Simulation summary

r²SCAN+rVV10 + harmonic transition-state theory on rescaled r²SCAN geometries and vibrations predicts that B_i migration in CuAl2 (copper dialuminide) [I4/mcm, no. 140] (in the direction of most rapid transport, [001]) (remark: not checked against measurements) has a log10 diffusivity (m²/s, T = 100 °C) of -10.9, a log10 diffusivity (m²/s, T = 400 °C) of -9.1, a log10 diffusivity (m²/s, T = 800 °C) of -8.2, an activation energy for diffusion from the Arrhenius slope at 400 °C of 0.30 eV and a log₁₀[D₀/(m² s⁻¹)] at 400 °C of -6.8.
RPBE + harmonic transition-state theory on rescaled r²SCAN geometries and vibrations gives H migration by the interstitial mechanism in HfC [Fm-3m] (no tunneling) (remark: not checked against measurements; most of the impurity would be trapped at vacancies, so a measured diffusivity would be lower) a log10 diffusivity (m²/s, T = 100 °C) of -14.0, a log10 diffusivity (m²/s, T = 400 °C) of -10.9, a log10 diffusivity (m²/s, T = 800 °C) of -9.3, an activation energy for diffusion from the Arrhenius slope at 400 °C of 0.54 eV and a log₁₀[D₀/(m² s⁻¹)] at 400 °C of -6.9.